Computed values

PET-OMat-S (machine-learned potential) gives MgCu2SiS4 in Pmn21 a formation energy of -0.71 eV per atom.
PBE predicts that CsKNb₂O₆ in P4/mmm (remark: doubtful: it includes the strain energy of another functional's geometry) has a formation energy of -2.38 eV per atom.
PBEsol gives KAlTi₂O₆ in Amm2 a formation energy of -2.81 eV per atom.
PBE predicts that HfSi₃O₈ in Fmm2 (remark: doubtful: it includes the strain energy of another functional's geometry) has a formation energy of -2.98 eV per atom.
PBE predicts that FeRuNi₂ in Fm3̄m (remark: not the ground state; doubtful) has a formation energy of 0.26 eV per atom.
MACE-MPA-0 (machine-learned potential) predicts that Zr₄CN₃ in Pm3̄m has a formation energy of -1.58 eV per atom.
revTPSS gives Ge4Si3C in Pm a formation energy of 0.28 eV per atom.
r2SCAN+rVV10 predicts that Ge₂SSe in R3̄m has a formation energy of -0.19 eV per atom.
r²SCAN predicts that Cu₂NiSe₃ in P6̄m2 (remark: doubtful: it includes the strain energy of another functional's geometry) has a formation energy of -0.13 eV per atom.
LDA gives HTiS₂ in Cmcm a formation energy of -1.18 eV per atom.
LDA gives In₃Ga₂P₂As₃ in R3m a formation energy of -0.25 eV per atom.
PET-MAD-S 1.6 (machine-learned potential) gives SbNbAs2F2 in P-6m2 (remark: doubtful: it includes the strain energy of another functional's geometry) a formation energy of -0.77 eV per atom.